Computed values

Within HSE06 with spin–orbit coupling, Al0.6875Ga0.3125N/AlN on AlN(10−10) is found to have a CBO (AlN relative to Al0.6875Ga0.3125N) of 0.481 eV, a calculated Eg(Al0.6875Ga0.3125N) of 4.86 eV and a calculated Eg(AlN) of 5.64 eV.